{"compound": "LaBiO₂Te", "space_group": "Cmcm, no. 63", "method": "r2SCAN+rVV10 with the gap of HSE06, with independent particles", "extinction coefficient k of the film at 248 nm": 2.13, "n (film, λ = 248 nm)": 2.39}
{"compound": "NbSi₂N₄", "space_group": "P6₃/mmc, no. 194", "method": "r2SCAN with the gap of HSE06, with independent particles", "extinction coefficient k of the film at 248 nm": 0.73, "n (film, λ = 248 nm)": 2.64}
{"compound": "Mg₈Ru₅Os₃B₃₂", "space_group": "Pm, no. 6", "method": "r2SCAN, with independent particles", "extinction coefficient k of the film at 248 nm": 2.12, "n (film, λ = 248 nm)": 2.66}
{"compound": "ScHfAu₄", "space_group": "P4/mmm, no. 123", "method": "r2SCAN, with independent particles", "extinction coefficient k of the film at 248 nm": 2.18, "n (film, λ = 248 nm)": 2.73}
{"compound": "Ta₂WRu", "space_group": "Fm-3m, no. 225", "method": "r2SCAN, with independent particles", "extinction coefficient k of the film at 248 nm": 3.15, "n (film, λ = 248 nm)": 2.64}
{"compound": "La2RuOs3", "space_group": "R-3m", "method": "r2SCAN+rVV10, with independent particles", "extinction coefficient k of the film at 248 nm": 2.81, "n (film, λ = 248 nm)": 1.88}
{"compound": "PdPt₃Th₂Se₈", "space_group": "P-1, no. 2", "method": "r2SCAN+rVV10 with the gap of HSE06, with independent particles", "extinction coefficient k of the film at 248 nm": 1.75, "n (film, λ = 248 nm)": 2.71}
{"compound": "ullmannite-type IrSbS", "method": "r2SCAN+rVV10 with the gap of HSE06, with independent particles", "extinction coefficient k of the film at 248 nm": 2.30, "n (film, λ = 248 nm)": 3.17}
{"compound": "NiPtO₃", "space_group": "R3c, no. 161", "method": "r2SCAN+U with the gap of HSE06, with independent particles", "extinction coefficient k of the film at 248 nm": 1.55, "n (film, λ = 248 nm)": 2.56}
{"compound": "LaAgTi₂O₆", "space_group": "R32, no. 155", "method": "r2SCAN with the gap of HSE06, with independent particles", "extinction coefficient k of the film at 248 nm": 0.91, "n (film, λ = 248 nm)": 2.78}
{"compound": "Pb₆TiO₈", "space_group": "P2₁, no. 4", "method": "r2SCAN with the gap of HSE06, with independent particles", "extinction coefficient k of the film at 248 nm": 1.76, "n (film, λ = 248 nm)": 2.70}
{"compound": "RbKZn₃Te₄", "space_group": "Ima2, no. 46", "method": "r2SCAN+rVV10 with the gap of HSE06, with independent particles", "extinction coefficient k of the film at 248 nm": 1.77, "n (film, λ = 248 nm)": 2.98}
{"compound": "La4Ru2Cl", "space_group": "R-3m", "method": "r2SCAN+rVV10, with independent particles", "extinction coefficient k of the film at 248 nm": 2.06, "n (film, λ = 248 nm)": 1.45}
{"compound": "Bi₂Th₂O₆Se", "space_group": "I4/mmm, no. 139", "method": "r2SCAN with the gap of HSE06, with independent particles", "extinction coefficient k of the film at 248 nm": 1.64, "n (film, λ = 248 nm)": 2.65}
{"compound": "VW₂B₆", "space_group": "R-3m, no. 166", "method": "r2SCAN+rVV10, with independent particles", "extinction coefficient k of the film at 248 nm": 1.91, "n (film, λ = 248 nm)": 2.61}
{"compound": "Hf₃Al₃C₅", "space_group": "P6₃/mmc, no. 194", "method": "r2SCAN, with independent particles", "extinction coefficient k of the film at 248 nm": 1.43, "n (film, λ = 248 nm)": 2.78}
{"compound": "Bi₃SbS₆", "space_group": "Pc, no. 7", "method": "r2SCAN+rVV10 with the gap of HSE06, with independent particles", "extinction coefficient k of the film at 248 nm": 1.98, "n (film, λ = 248 nm)": 2.23}
{"compound": "Cu2Pt3O8", "space_group": "C2/m", "method": "r2SCAN+U with the gap of HSE06, with independent particles", "extinction coefficient k of the film at 248 nm": 0.91, "n (film, λ = 248 nm)": 2.86}
{"compound": "Ba₂Ta₁₅O₃₂", "space_group": "R-3, no. 148", "method": "r2SCAN, with independent particles", "extinction coefficient k of the film at 248 nm": 0.55, "n (film, λ = 248 nm)": 2.90}
{"compound": "VCrB₈", "space_group": "P2/m, no. 10", "method": "r2SCAN+rVV10, with independent particles", "extinction coefficient k of the film at 248 nm": 2.17, "n (film, λ = 248 nm)": 2.56}
{"compound": "Bi₁₀Mo₃O₂₄", "space_group": "C2, no. 5", "method": "r2SCAN with the gap of HSE06, with independent particles", "extinction coefficient k of the film at 248 nm": 0.59, "n (film, λ = 248 nm)": 2.95}
{"compound": "Bi₃Rh₃O₁₁", "space_group": "P-3m1, no. 164", "method": "r2SCAN, with independent particles", "extinction coefficient k of the film at 248 nm": 1.94, "n (film, λ = 248 nm)": 2.65}
{"compound": "Mg₂SnTe₄", "space_group": "I-4, no. 82", "method": "r2SCAN+rVV10 with the gap of HSE06, with independent particles", "extinction coefficient k of the film at 248 nm": 1.78, "n (film, λ = 248 nm)": 2.83}
{"compound": "AuSiP", "space_group": "P63mc", "method": "r2SCAN with the gap of HSE06, with independent particles", "extinction coefficient k of the film at 248 nm": 2.94, "n (film, λ = 248 nm)": 3.29}
{"compound": "B2 CoGa", "space_group": "Pm-3m, no. 221", "method": "r2SCAN, with independent particles", "extinction coefficient k of the film at 248 nm": 1.85, "n (film, λ = 248 nm)": 3.14}
{"compound": "InNbO₃", "space_group": "Fd-3m, no. 227", "method": "r2SCAN, with independent particles", "extinction coefficient k of the film at 248 nm": 2.09, "n (film, λ = 248 nm)": 2.03}
{"compound": "PtPS", "space_group": "Pbcn", "method": "r2SCAN with the gap of HSE06, with independent particles", "extinction coefficient k of the film at 248 nm": 1.97, "n (film, λ = 248 nm)": 2.87}
{"compound": "BaSrMgMoO6", "space_group": "F-43m", "method": "r2SCAN with the gap of HSE06, with independent particles", "extinction coefficient k of the film at 248 nm": 1.45, "n (film, λ = 248 nm)": 2.41}
{"compound": "TiTa₂B₃", "space_group": "Cmcm, no. 63", "method": "r2SCAN+D4, with independent particles", "extinction coefficient k of the film at 248 nm": 2.38, "n (film, λ = 248 nm)": 2.46}
{"compound": "Li2MgSiTe4", "space_group": "I-4", "method": "r2SCAN with the gap of HSE06, with independent particles", "extinction coefficient k of the film at 248 nm": 1.54, "n (film, λ = 248 nm)": 2.88}
{"compound": "Li₄Cd₂P₂Se", "space_group": "P-3m1, no. 164", "method": "r2SCAN+D4 with the gap of HSE06, with independent particles", "extinction coefficient k of the film at 248 nm": 2.16, "n (film, λ = 248 nm)": 3.19}
{"compound": "Li₄Zn₂P₂S", "space_group": "P-3m1, no. 164", "method": "r2SCAN+D4 with the gap of HSE06, with independent particles", "extinction coefficient k of the film at 248 nm": 1.64, "n (film, λ = 248 nm)": 3.83}